BP (space group F-43m), perfect 60° dislocation, Burgers vector 1/2⟨110⟩, line along ⟨110⟩, glide plane (111), core structure: glide set, with a 5/7 ring and a single period, dipole array with cores 16 Å apart
functional: r2SCAN meta-GGA
remark: not checked against measurements; the cell has little or no gap, so it may not be converged
shortest B-P bond (at the B core): 1.87 Å
longest B-P bond (at the B core): 2.17 Å
B-B bond length (at the B core): 1.69 Å